First-principles data

formula & system & theory & remark & Ir–H bond length [Å] & lower end of the Ir–Ir bond-length range [Å] & maximum bond distance r_max(Ir–Ir) [Å] \\
\hline
(2×2) phase of fcc-site O on Ir(111) at 1/4 ML coverage & surface Ir atom (bonded to H and 9 Ir; 1.2 Å below the adsorbate-free surface's top heavy atom) beside intact adsorbed SiMe3(NMe2), areal coverage of 0.98 per square nanometer & r2SCAN+rVV10 & at best metastable, as a reacted form is lower & 1.79 & 2.70 & 2.72 \\